DFT results

DFT-r2SCAN run on IrAl (CsCl prototype), Σ5 (310)[001] symmetric tilt GB, Mg on Ir site, substituting for Ir 1.3 Å from the boundary plane, one solute atom per 0.85 nm² (remark: not checked against measurements) finished: solute segregation energy, referenced to a substitutional site in bulk IrAl (negative values favour segregation) = -1.05 eV